Calculations on O interstitial close to the Ge(001)/Al2O3 interface (1.5 Å into the Ge from interface 2, the lower (001) face of Ge against Al2O3, bonded to 2 Ge at charge 0, bonded to 1 Al + 2 Ge at charge -2) with HISS (remark: one site in one model; shallow levels aren't counted) yield a q for all EF within the Ge band gap of 0.00 e.